Simulation summary

Crystal & Symmetry & Method & Maximum local spin moment [μ_B] \\
\hline
SnMnFe3O7 & P63 & DFT-r2SCAN & 3.660 \\